PBEsol gives intermetallic Ru2Cu3 (I4/mmm) (remark: without LO-TO splitting) a top optical phonon of 249 cm⁻¹. r²SCAN gives intermetallic Ru2CuNi (P4mm) a density of states within about 0.2 eV of the Fermi level of 1.091 states/eV per atom, a mean Fermi velocity of 3.515 10⁵ m/s, a Drude plasma energy (mean over directions) of 6.079 eV, a Drude plasma energy (in the basal plane) of 6.555 eV, a Drude plasma energy (along c) of 4.991 eV and a resistivity times mean free path, ρλ (mean over directions) of 5.764 10⁻¹⁶ Ω m². LDA gives the lead mercury selenide PbHgSe2 (R3m) a mean electron mass of 0.42 electron masses. HSE06 predicts that intermetallic Ta2ZnAl (Amm2) has a volume of 16 Å³ per atom. HISS+SOC predicts that HfRu3B (Pm-3m) has a volume of 13 Å³ per atom. PET-OMat-S (machine-learned potential) gives intermetallic WCoIrRh (I-4m2) a bulk modulus of 265 GPa. PBEsol gives LaOBr (P4/nmm) (at p = 1.5 GPa) a lowest optical phonon at the zone centre (negative if imaginary) of 98.25 cm⁻¹. LDA gives the lithium oxide LiO8 (P-1) an energy of formation of -0.7 eV per atom.